Formula & Symmetry & System & Method & Result \\
\hline
tetragonal MoWGeSi$_{3}$ & P4mm & - & DFT-LDA & DOS near E$_{F}$ (about ±0.4 eV) 0.158 states/eV per atom \\
rhombohedral InGaO$_{3}$ (indium gallium oxide) & R32 & Al replacing Ga (Al$_\text{Ga}$), 1 in every 8 substituted & DFT (PBEsol) & lattice parameter along the a axis 5.271 Å; c-axis length 13.88 Å; mean dopant–neighbour distance over the 6 closest atoms 1.962 Å; change in average atomic volume -0.709 % \\